Computed values

r2SCAN run on In3O5 (space group Cmcm) finished: V/N = 12.8 Å^3/atom
r2SCAN run on Nb6Mn6BeSi5 (space group P-62m) finished: V/N = 14.3 Å^3/atom
r2SCAN run on Fe11Co2Rh3 (space group Pm-3m), (100) surface finished: surface energy σ = 2.65 J m⁻²
r2SCAN run on AuInHfO5 (space group P21) finished: computed electronic band gap = 2.11 eV
r2SCAN run on Co2ZrO4 (space group I41/a) finished: maximum local moment m_max = 2.39 Bohr magnetons, μ_0M_s = 0.00 T, magnetic energy difference ΔE = E_other − EFM (lowest-energy other order) = -52 meV per magnetic atom
r2SCAN+rVV10 run on CaBi(PO4)Cl2 (space group C2) finished: V/N = 17.6 Å^3/atom
r2SCAN run on Sr3SnO4 (space group Pca21) finished: magnetization M = 0.00 μ_B/atom
r2SCAN+U run on MnTeO3 (manganese(II) tellurite) (space group Pnma) finished: modulus of elasticity in shear = 45 GPa, Young's modulus E = 114 GPa
r2SCAN+rVV10 run on Ga2RuOS2 (space group P1) finished: magnetization M = 0.00 μ_B/atom
r2SCAN run on HfNbMoAu (space group P4/nmm) finished: magnetization M = 0.00 μ_B/atom
G₀W₀@HSE06 with spin-orbit coupling run on rhombohedral dibismuth triselenide (space group R-3m) finished: E_inv (G0W0, negative for inverted bands) = 0.24 eV, G0W0 class margin = 0.24 eV
r2SCAN run on CrIrSi2 (space group Pmn21) finished: maximum local moment m_max = 2.30 Bohr magnetons, μ_0M_s = 0.00 T, magnetic energy difference ΔE = E_other − EFM (lowest-energy other order) = -13 meV per magnetic atom